Interstitial O in alpha-Al2O3 [R-3c] (charge -1, spin 1/2, about C2 symmetry, nucleus: Al with 7 O at 1.85 to 2.14 Å, 1.85 Å from the atom with the most spin, mean of 2 alike) was studied in r2SCAN on HSE06 geometries (remark: this charge is never the stable one), where its ²⁷Al quadrupolar coupling constant equals 2.17 MHz and its ∫(ρ↑ − ρ↓) dV over the atom's Voronoi cell equals -0.007 electrons.
An aluminum vacancy (V_{Al}) in wurtzite AlN [P6_3mc] (charge -1, spin 1, about Cs symmetry, nucleus: Al with 4 N at 1.87 to 1.90 Å, 1.87 Å from the atom with the most spin) was studied in PBEsol on HSE06 geometries, where its ²⁷Al quadrupolar coupling constant equals 3.93 MHz and its ∫(ρ↑ − ρ↓) dV over the atom's Voronoi cell equals 0.002 electrons.